Computed values

BEEF-vdW run on Hg2S3Se3Zn4 (P3m1, #156), bismuth dopant on a mercury site (site 2 of 2), site fraction 1/8 finished: ΔE_sub = 0.5 eV
r²SCAN+SOC run on C3HfNbTa (P3m1, #156), silicon dopant on a carbon site (site 5 of 6), site fraction 1/24 (remark: doubtful: it includes the strain energy of another functional's geometry) finished: ΔE_sub = 2.7 eV
GGA-PBEsol run on MgGaAlSe2Te2 (P1), Sb substituting for Se (site 1 of 2), 1 in 10 finished: ΔE_sub = 2.2 eV
r²SCAN run on KLiZnO2 (C2/m), Cd substituting for Zn, 1 in 6 finished: ΔE_sub = 1.2 eV
r²SCAN+D3(BJ) run on LaLu2O7Ta (Cmcm, #63), niobium dopant on a tantalum site, site fraction 1/4 finished: ΔE_sub = 0.8 eV
r²SCAN run on C7Si5 (Pm, #6), tin dopant on a silicon site (site 5 of 5), site fraction 1/20 finished: ΔE_sub = 3.6 eV
GGA-PBEsol run on ClCsF2 (C2/m, #12), selenium dopant on a chlorine site, site fraction 1/8 finished: ΔE_sub = 0.7 eV
HSE run on B4Y (P4/mbm, #127), molybdenum dopant on an yttrium site, site fraction 1/8 finished: ΔE_sub = 5.4 eV
HSE run on FeSn2 (Fmmm, #69), lead dopant on an iron site, site fraction 1/12 finished: ΔE_sub = 1.9 eV
MS-B86bl run on Rh5Sn3 (Cmmm), Sb substituting for Sn (8-fold site), 1 in 12 (remark: doubtful: it includes the strain energy of another functional's geometry) finished: ΔE_sub = 0.1 eV
MACE-MPA-0 (machine-learned potential) run on MoNbS6W (P3m1, #156), antimony dopant on a sulfur site (site 1 of 6), site fraction 1/24 (remark: doubtful: it includes the strain energy of another functional's geometry) finished: ΔE_sub = 1.4 eV
PET-MAD-S 1.6 (machine-learned potential) run on ordered ScP0.25As0.25Sb0.5 (P2/m, #10), tellurium dopant on an arsenic site, site fraction 1/4 finished: ΔE_sub = 0.3 eV